[r²SCAN] Ag at the coincidence boundary between Mo (110) and Ti (0001), energetically preferred site, coverage of one solute per 1.05 nm², surface cells matched 15:14, misorientation 0.4°, Ti in-plane strains 1.4% and -0.6% (remark: an idealized interface, with no sites tried inside the Ti; the partner has distorted; a lower, rearranged form isn't counted): distance from the Ag solute to the nearest Ti atom = 2.74 Å, distance from the Ag solute to the nearest Mo atom = 2.81 Å, local magnetic moment of the Ag solute from Hirshfeld analysis = 0.00 Bohr magnetons, Voronoi polyhedral volume of the Ag solute atom = 17.1 Å³